Computed values

DFT-PBEsol run on one adsorbed Zn atom on an Rh(100) substrate (remark: the same calculation in r2SCAN+rVV10 missed its lab check on barriers) finished: lowest-barrier direction's hop activation energy = 0.650 eV
harmonic transition-state theory on optB88-vdW//rev-vdW-DF2 run on reaction Ir(C2H4)2(Cp)* → Ir(C2H4)2* + (Cp)* on Ir(211) precovered with 7.7 O per nm², slab cell with a surface area of 1.82 nm² (remark: the same calculation in rev-vdW-DF2 missed its lab check on clean surfaces' barriers; the barrier may be too high, as the path starts above the reactants' lowest state; a lower path may have been missed; any barrier to entering the layer is left out; DFT didn't follow the whole path; may be too fast, as any rise to the separated fragments isn't counted) finished: log10 of the reactive sticking coefficient at 300 °C, neglecting site blocking by the layer = 0.0